DFT results

r²SCAN on HSE06 geometries run on alpha-quartz GeO2 (space group P3121), F on O's site next to interstitial H, charge +1, spin 1/2, about C1 symmetry, nucleus: O with 1 H at 0.99 Å and 2 Ge at 1.83 to 1.94 Å, 1.94 Å from the atom with the most spin (remark: this charge is never the stable one; in a test radical the isotropic part was over 25% off the all-electron value) finished: ¹⁷O A_iso = -165 MHz, ¹⁷O anisotropic hfi parameter (A∥ − a)/2 = -12.4 MHz